Within HSE06, orthorhombic ScHfRu2 (space group #71) is found to have an electronic density of states near the Fermi level (within about 0.4 eV) of 0.373 states/eV per atom.
VMoWS4 (space group Cm) was studied in r2SCAN (remark: not the ground state), where its electronic density of states near the Fermi level (within about 0.4 eV) equals 0.348 states/eV per atom, its spin polarization near the Fermi level equals 26.74 %, its highest Γ-point phonon frequency of the simulation cell equals 415.0 cm⁻¹, its max. atomic spin moment ms equals 2.272 μB and its VMo2S4–VW2S4 mixing energy (C2/m endmembers as reference) equals -3.109 meV/atom.
hexagonal Ta5WN6 (space group #174) was studied in r2SCAN+SOC, where its electronic density of states near the Fermi level (within about 0.4 eV) equals 0.259 states/eV per atom.
Within AM05, rhombohedral In3Sn2PbSb3 (space group #146) is found to have an electronic density of states near the Fermi level (within about 0.4 eV) of 0.393 states/eV per atom, a highest Γ-point phonon frequency of the simulation cell of 132.2 cm⁻¹ and an InSnSb–InPbSb mixing energy (P3m1 endmembers as reference) of 2.760 meV/atom.
Within r2SCAN, Ca3YSc2Pt6 (space group C2) is found to have an electronic density of states near the Fermi level (within about 0.4 eV) of 0.467 states/eV per atom, a highest Γ-point phonon frequency of the simulation cell of 231.3 cm⁻¹ and a CaYPt2–CaScPt2 mixing energy (Amm2 endmembers as reference) of 2.811 meV/atom.
tetragonal ordered Ba0.5Sr0.5Ca2LaNi (space group #139) was studied in optB86b-vdW, where its electronic density of states near the Fermi level (within about 0.4 eV) equals 0.949 states/eV per atom and its SrCa2LaNi–BaCa2LaNi mixing energy (P4/mmm endmembers as reference) equals -0.675 meV/atom.
Ti2Bi5Se12 (space group C2/m) was studied in r2SCAN+rVV10, where its electronic density of states near the Fermi level (within about 0.4 eV) equals 0.352 states/eV per atom.
Within PBEsol, orthorhombic ordered Ta2.5Nb1.5Pt (space group #38) is found to have an electronic density of states near the Fermi level (within about 0.4 eV) of 1.022 states/eV per atom, a GH of 56.60 GPa, an E_VRH of 156.1 GPa, a highest Γ-point phonon frequency of the simulation cell of 222.9 cm⁻¹, a Ta4Pt–Nb4Pt mixing energy (Fmmm endmembers as reference) of 1.315 meV/atom and a Poisson's ratio from the Hill-averaged bulk and shear moduli of 0.379.
monoclinic ordered Ba0.75Ca0.25AgSn (space group #5) was studied in BLYP, where its electronic density of states near the Fermi level (within about 0.4 eV) equals 0.356 states/eV per atom.
Within LDA, orthorhombic Zr6Ta3Ir2Rh (space group #65) (+2.25% biaxial strain in the (100) plane, other dimensions held) is found to have an electronic density of states near the Fermi level (within about 0.4 eV) of 0.941 states/eV per atom.
orthorhombic Y2CoNiIn4 (space group #38) was studied in HSE06, where its electronic density of states near the Fermi level (within about 0.4 eV) equals 0.474 states/eV per atom and its YNiIn2–YCoIn2 mixing energy (Cmcm endmembers as reference) equals -1.596 meV/atom.
Within HSE06, orthorhombic BaRh2GeP (space group #42) is found to have an electronic density of states near the Fermi level (within about 0.4 eV) of 0.328 states/eV per atom.
Within r2SCAN, orthorhombic LaLuAg2Cu2Zn6 (space group #44) (+1.6% biaxial strain in the (010) plane) is found to have an electronic density of states near the Fermi level (within about 0.4 eV) of 0.466 states/eV per atom, a total energy per atom referenced to zero strain of 3.929 meV/atom and a direction-averaged in-plane stress σip (positive for tension) of 2.135 GPa.
monoclinic Ta2NbCN2 (space group #6) was studied in r2SCAN, where its electronic density of states near the Fermi level (within about 0.4 eV) equals 0.231 states/eV per atom.
orthorhombic ordered PtSi0.5Ge0.5 (space group #26) was studied in r2SCAN, where its electronic density of states near the Fermi level (within about 0.4 eV) equals 0.238 states/eV per atom, its highest Γ-point phonon frequency of the simulation cell equals 388.5 cm⁻¹ and its PtSi–PtGe mixing energy (Pnma endmembers as reference) equals 14.63 meV/atom.
orthorhombic ordered SrMnSn0.5Ge0.5 (space group #74) was studied in optB88-vdW (remark: not the ground state), where its electronic density of states near the Fermi level (within about 0.4 eV) equals 0.875 states/eV per atom, its spin polarization near the Fermi level equals -18.59 % and its max. atomic spin moment ms equals 3.302 μB.
Within HSE06, tetragonal Sr3Sc2O7 (space group #139) (on the lattice of Ba3Sc2O7) is found to have an electronic density of states near the Fermi level (within about 0.4 eV) of 0.733 states/eV per atom.
Within LDA, HfZr3W4N4 (space group I4mm) is found to have an electronic density of states near the Fermi level (within about 0.4 eV) of 0.434 states/eV per atom.
Cd4Te3O (space group P-43m) was studied in PBEsol, where its electronic density of states near the Fermi level (within about 0.4 eV) equals 0.334 states/eV per atom, its GH equals 9.78 GPa, its E_VRH equals 27.58 GPa, its highest Γ-point phonon frequency of the simulation cell equals 329.1 cm⁻¹, its CdTe–CdO mixing energy (F-43m endmembers as reference) equals 112.1 meV/atom and its Poisson's ratio from the Hill-averaged bulk and shear moduli equals 0.410.
CoSn2 (space group I4/mcm) was studied in r2SCAN, where its electronic density of states near the Fermi level (within about 0.4 eV) equals 0.500 states/eV per atom and its highest Γ-point phonon frequency of the simulation cell equals 225.7 cm⁻¹.
orthorhombic Ta4ZrNbW2Co4 (space group #38) was studied in LDA, where its electronic density of states near the Fermi level (within about 0.4 eV) equals 0.965 states/eV per atom.
Within rSCAN, rhombohedral SnTi2Se6 (space group #148) is found to have an electronic density of states near the Fermi level (within about 0.4 eV) of 0.267 states/eV per atom.
orthorhombic ordered ZrMoAl0.75Ga0.25 (space group #38) (+2.4% biaxial strain in the (001) plane, other dimensions held) was studied in HSE06, where its electronic density of states near the Fermi level (within about 0.4 eV) equals 0.430 states/eV per atom and its direction-averaged in-plane stress σip (positive for tension) equals 7.994 GPa.
Within HSE06, monoclinic Y2In2Se (space group #12) is found to have an electronic density of states near the Fermi level (within about 0.4 eV) of 0.205 states/eV per atom.
Within BLYP, triclinic NbMo4 (space group #2) is found to have an electronic density of states near the Fermi level (within about 0.4 eV) of 0.575 states/eV per atom.
Within BLYP, tetragonal CuAlO2 (copper aluminum dioxide) (space group #122) is found to have an electronic density of states near the Fermi level (within about 0.4 eV) of 0.760 states/eV per atom.
Within r2SCAN-L, NbB2 (space group P63/mmc) is found to have an electronic density of states near the Fermi level (within about 0.4 eV) of 0.128 states/eV per atom.
tetragonal ordered HfGeSe0.25S0.75 (space group #107) was studied in PBEsol (remark: doubtful), where its electronic density of states near the Fermi level (within about 0.4 eV) equals 0.125 states/eV per atom.
Within optB88-vdW, cubic Nb4Rh4Sn3Sb (space group #215) (+0.5% biaxial strain in the (111) plane) is found to have an electronic density of states near the Fermi level (within about 0.4 eV) of 0.915 states/eV per atom.
Within HSE06, trigonal WSn3S6Te2 (space group #156) is found to have an electronic density of states near the Fermi level (within about 0.4 eV) of 0.155 states/eV per atom.
trigonal ordered GeTe0.25S0.25Se1.5 (space group #156) was studied in LDA, where its electronic density of states near the Fermi level (within about 0.4 eV) equals 0.388 states/eV per atom and its highest Γ-point phonon frequency of the simulation cell equals 308.3 cm⁻¹.
tetragonal Y2Sc4In2PN (space group #139) was studied in PBEsol, where its electronic density of states near the Fermi level (within about 0.4 eV) equals 0.498 states/eV per atom, its GH equals 57.63 GPa, its E_VRH equals 141.5 GPa, its highest Γ-point phonon frequency of the simulation cell equals 479.7 cm⁻¹, its Poisson's ratio from the Hill-averaged bulk and shear moduli equals 0.228 and its polycrystalline longitudinal sound velocity equals 5.770 km s⁻¹.